crystal, symmetry, system, theory, remark, result
Mn2PtGe, P4/mmm, -1.2% uniaxial strain along [100], HSE12, -, electronic density of states near the Fermi level (within about 0.2 eV) 0.281 states/eV per atom; spin polarisation in the vicinity of the Fermi level -2.89 %; maximum local spin moment 4.395 μB; E_strained − E_unstrained 0.884 meV/atom; uniaxial stress (tension positive) -1.276 GPa
monoclinic Sn2Ge3S2Te3, "Cm, no. 8", -, HSE06, -, lowest q = 0 optical phonon frequency ν_opt (minus sign if imaginary) 35.08 cm^-1
Ni5GeGa, P4/mmm, -, r2SCAN+rVV10, -, electronic density of states near the Fermi level (within about 0.2 eV) 0.889 states/eV per atom
tetragonal CdSrF4, "I4_1/a, no. 88", -, PET-MAD-S 1.6+D3(BJ) (machine-learned potential), doubtful, elastic stiffness c44 20.46 GPa; Poisson's ratio from the Hill-averaged bulk and shear moduli 0.379; isotropic aggregate V_P 4.773 km s⁻¹; polycrystalline shear wave velocity 2.111 km s⁻¹; Θ_D (elastic) 291.7 K